crystal, case, theory, remark, result
non-crystalline HfO2 with 6.7 surface OH groups per square nanometer, "reaction O-[C2H6ClSi]* + HfCl4 → O-HfCl3* + [C2H6ClSi]Cl at a full inhibitor layer of dichlorodimethylsilane (bound by SiMe2Cl2 + H* → SiC2H6Cl* + HCl; 3.3 per nm²), less one molecule per cell,, slab cell with a surface area of 1.19 nm²", HSE06-D3(BJ)//r²SCAN+rVV10, not checked against measurements; one patch of a glass that a learned potential made; other bonds change too, ΔEr for forming the adsorbed products from the non-interacting reactants -0.36 eV; energy of the separated products relative to the separated reactants -0.44 eV
α-cristobalite SiO2(101) surface with 4.9 Cl atoms per nm², "reaction Cl* + Hf(MeCp)2Me(OMe) → Me* + Hf(MeCp)2Cl(OMe) (Hf(MeCp)2Me(OMe) = methoxo(methyl)bis(methylcyclopentadienyl)hafnium), slab cell with a surface area of 1.63 nm²", ωB97M-V//r²SCAN+rVV10, not checked against measurements, ΔEr for forming the adsorbed products from the non-interacting reactants -1.95 eV; energy of the separated products relative to the separated reactants -1.27 eV; energy required to desorb the gaseous product 0.67 eV
clean (111) facet of Pt, "reaction Hf(MeCp)2Me(OMe) → C14H19HfO* + H* (by C-H scission; Hf(MeCp)2Me(OMe) = methoxo(methyl)bis(methylcyclopentadienyl)hafnium), slab cell with a surface area of 1.07 nm²", r²SCAN+rVV10, not checked against measurements; its electronic state is in doubt, ΔEr for forming the adsorbed products from the non-interacting reactants -2.42 eV
(0001) facet of hexagonal La2O3 bearing 10.0 hydroxyl (OH) groups per square nanometer, "reaction O-H* + Hf(NMe2)4 → O-Hf(NMe2)3* + HNMe2 (Hf(NMe2)4 = tetrakis(dimethylamido)hafnium) at a full inhibitor layer of aniline (bound by aniline + OH* → C6H6N* + H2O; 3.3 per nm²), slab cell with a surface area of 1.20 nm²", HSE06-D3(BJ)//r²SCAN+rVV10, "not checked against measurements; a product has no bond to the surface, and might desorb; a surface atom is drawn up, over an unknown barrier; the slab has a lower form; the surface has many forms, and lower ones may exist", ΔEr for forming the adsorbed products from the non-interacting reactants 1.34 eV
"hydroxylated monoclinic ZrO2(-111), with 4.5 bridging OH per nm², carrying the product of O-H* + Ru(EtCp)(dmpd) → O-Ru(EtCp)* + Hdmpd", "reaction Ru(EtCp)* + H2 → RuH(EtCp)* + H* (with that H on an atom that held the fragment), slab cell with a surface area of 1.33 nm²", HSE06-D3(BJ)//r²SCAN+rVV10, not checked against measurements; the reference surface relaxed to a lower form; the surface rearranged as it relaxed, ΔEr for forming the adsorbed products from the non-interacting reactants -0.99 eV
clean TiN(100), "reaction [C4H9S]* + InMe3 → Me* + [C4H9S]InMe2 (InMe3 = trimethylindium) at a full inhibitor layer of butanethiol (bound by BuSH → C4H9S* + ½ H2; 5.6 per nm²), less one molecule per cell,, slab cell with a surface area of 1.78 nm²", r²SCAN+rVV10, not checked against measurements; in the adsorbed product the ligand only bridges to the surface; the reference layer relaxed to a lower form, ΔEr for forming the adsorbed products from the non-interacting reactants -0.24 eV
bare Ru(0001), "reaction Hf(NMe2)4 → C8H23HfN4* + H* (by C-H scission; Hf(NMe2)4 = tetrakis(dimethylamido)hafnium) at a full inhibitor layer of 1,3-diisopropylimidazol-2-ylidene (bound by IiPr → C9H15N2* + ½ H2; 1.9 per nm²), 1.57 nm² cell", r²SCAN+rVV10, "not checked against measurements; a product has no bond to the surface, and might desorb", ΔEr for forming the adsorbed products from the non-interacting reactants -0.13 eV
a-MoO3 with 4.1 OH/nm² (Mo native oxide model), "reaction O-H* + Ru(EtCp)2 → O-Ru(EtCp)* + EtCpH (Ru(EtCp)2 = bis(ethylcyclopentadienyl)ruthenium) at a full inhibitor layer of aniline (bound by aniline + OH* → C6H6N* + H2O; 2.7 per nm²), slab cell with a surface area of 1.46 nm²", HSE06-D3(BJ)//r²SCAN+rVV10, "not checked against measurements; a surface atom is drawn up, over an unknown barrier; one patch of a glass that a learned potential made", ΔEr for forming the adsorbed products from the non-interacting reactants 1.05 eV; energy of the separated products relative to the separated reactants 2.20 eV
distorted bare cubic TaN(100) surface, "reaction Ru(EtCp)2 → C14H17Ru* + H* (by C-H scission, with the H going to the surface's N; Ru(EtCp)2 = bis(ethylcyclopentadienyl)ruthenium), slab cell with a surface area of 1.54 nm²", RPBE//r²SCAN+rVV10, not checked against measurements; a structure isn't fully relaxed; its electronic state is in doubt; the ideal slab's distortion is peculiar to this cell, ΔEr for forming the adsorbed products from the non-interacting reactants 2.14 eV
non-crystalline Al2O3 with 7.2 surface OH groups per square nanometer, "reaction O-H* + MoCl5 → O-MoCl4* + HCl at a full inhibitor layer of (dimethylamino)dimethyl(3,3,3-trifluoropropyl)silane (bound by SiMe2(C2H4CF3)(NMe2) + H* → SiC5H10F3* + C2H7N; 1.8 per nm²), slab cell with a surface area of 1.11 nm²", rev-vdW-DF2//r²SCAN+rVV10, not checked against measurements; one patch of a glass that a learned potential made; the slab has a lower form, ΔEr for forming the adsorbed products from the non-interacting reactants -0.40 eV; energy of the separated products relative to the separated reactants -0.07 eV
"amorphous WO3 with 4.1 OH per nm² (a model of tungsten's native oxide), carrying the product of O-H* + MoOF4 → O-MoOF3* + HF", "reaction MoOF3* + H2 → MoHF3(OH)*, 1.46 nm² cell", ωB97M-V//r²SCAN+rVV10, not checked against measurements; one patch of a glass that a learned potential made; the precursor's own reaction is doubtful, "annealed-surface reaction energy, separated reactants to adsorbed products 0.84 eV"
"(NH2 + H)/Si(100)-(2×1) (1 NH2 and 1 H per dimer, all NH2 on the same side of the row)", "reaction Mo(CO)6 → Mo(CO)5* + CO, slab cell with a surface area of 1.18 nm²", optB88-vdW//r²SCAN+rVV10, not checked against measurements, ΔEr for forming the adsorbed products from the non-interacting reactants -0.01 eV; energy of the separated products relative to the separated reactants 0.17 eV; energy required to desorb the gaseous product 0.19 eV
clean (0001) facet of Co, "reaction CCTBA → Co2(CO)5(C6H10)* + CO* (CCTBA = dicobalt hexacarbonyl tert-butylacetylene), slab cell with a surface area of 1.47 nm²", optB88-vdW//r²SCAN+rVV10, not checked against measurements, ΔEr for forming the adsorbed products from the non-interacting reactants -3.91 eV
clean (110) facet of W, "reaction Al(iBu)3 → Al(iBu)2* + iBu* (Al(iBu)3 = triisobutylaluminium) at a full inhibitor layer of aniline (bound by aniline → C6H6N* + ½ H2; 2.7 per nm²), slab cell with a surface area of 1.48 nm²", r²SCAN+rVV10, not checked against measurements, ΔEr for forming the adsorbed products from the non-interacting reactants 1.00 eV
Ru(0001) surface covered by disordered RuO2 with 3.8 OH/nm² (Ru native-oxide model), "reaction Ru(tmm)(CO)3 → Ru(tmm)(CO)2* + CO (Ru(tmm)(CO)3 = tricarbonyl(trimethylenemethane)ruthenium) at a full inhibitor layer of acetylacetone (enol) (bound by Hacac + OH* → C5H7O2* + H2O; 2.5 per nm²), slab cell with a surface area of 1.57 nm²", rev-vdW-DF2//r²SCAN+rVV10, not checked against measurements; its electronic state is in doubt; one patch of a glass that a learned potential made, energy of the separated products relative to the separated reactants 0.20 eV
"amorphous Si2N2O (1.7 NH2/nm², 3.4 OH/nm², 3.4 NH/nm²)", "reaction O-H* + Hf(OtBu)4 → O-Hf(OtBu)3* + tBuOH (Hf(OtBu)4 = tetrakis(tert-butoxo)hafnium), slab cell with a surface area of 1.18 nm²", ωB97M-V//r²SCAN+rVV10, not checked against measurements; its edge-sharing tetrahedra may be unusually reactive; one patch of a glass that a learned potential made; the slab has a lower form, "ΔEr for forming the adsorbed products from the non-interacting reactants -1.47 eV; energy of the separated products relative to the separated reactants -1.08 eV; ΔE, separated reactants → separated products, annealed surface -1.25 eV; energy required to desorb the gaseous product 0.39 eV"
uncovered WC(0001) terminated by W, "reaction Ru(dmbd)(CO)3 → C9H9O3Ru* + H* (by C-H scission; Ru(dmbd)(CO)3 = tricarbonyl(2,3-dimethylbutadiene)ruthenium), slab cell with a surface area of 0.88 nm²", r²SCAN+rVV10, not checked against measurements, "annealed-surface reaction energy, separated reactants to adsorbed products -6.45 eV"
"Co native oxide surface model: wurtzite CoO(0001), 5.7 OH/nm², all bridging", "reaction Ru(tmm)(CO)3 → C7H5O3Ru* + H* (by C-H scission, and then H2O leaves to the gas; Ru(tmm)(CO)3 = tricarbonyl(trimethylenemethane)ruthenium) at a full inhibitor layer of butylphosphonic acid (bound by BuPO3H2 → PC4H10O3* + H*; 2.8 per nm²), slab cell with a surface area of 1.40 nm²", HSE06-D3(BJ)//r²SCAN+rVV10, not checked against measurements, ΔEr for forming the adsorbed products from the non-interacting reactants 2.02 eV; energy of the separated products relative to the separated reactants 2.78 eV
clean (111) facet of Cu, "reaction HfCl4 → HfCl3* + Cl* at a full inhibitor layer of butyltrihydroxysilane (bound by Si(nBu)(OH)3 → SiC4H11O3* + ½ H2; 5.4 per nm²), slab cell with a surface area of 1.48 nm²", optB88-vdW//r²SCAN+rVV10, not checked against measurements; includes a rearrangement of the surface; other bonds change too; the reference layer relaxed to a lower form, ΔEr for forming the adsorbed products from the non-interacting reactants 0.45 eV
amorphous Si3N4 with 4.3 NH2 and 4.3 NH per nm², "reaction N-H* + Co(iPr-amd)2 → N-Co(iPr-amd)* + HiPr-amd (Co(iPr-amd)2 = bis(N,N'-diisopropylacetamidinato)cobalt), 2.33 nm² cell", rev-vdW-DF2//r²SCAN+rVV10, not checked against measurements; its edge-sharing tetrahedra may be unusually reactive; one patch of a glass that a learned potential made; the slab has a lower form, "ΔEr for forming the adsorbed products from the non-interacting reactants -0.99 eV; energy of the separated products relative to the separated reactants -0.04 eV; ΔE, separated reactants → separated products, annealed surface -0.17 eV; energy required to desorb the gaseous product 0.95 eV"
bare TiC(100), "reaction Hf(NEtMe)4 → Hf(NEtMe)3* + NEtMe* (Hf(NEtMe)4 = tetrakis(ethylmethylamido)hafnium), 1.21 nm² cell", RPBE//r²SCAN+rVV10, not checked against measurements, ΔEr for forming the adsorbed products from the non-interacting reactants 1.37 eV